rev-vdW-DF2//r2SCAN+rVV10 run on Si0.5Ge0.5(100) surface in which each Si–Ge dimer has OH on Si and H on Ge, with the OH alternating between the two sides of the row, reaction Ge-H* + MoO2Cl2 → Ge-MoO2Cl* + HCl, 1.22 nm² cell (remark: not checked against measurements; one random arrangement of the alloy; other bonds change too) finished: reaction energy from the separated reactants to the adsorbed products = -0.20 eV, energy of the separated products relative to the separated reactants = 0.32 eV, desorption energy E_des of the gas-phase product = 0.52 eV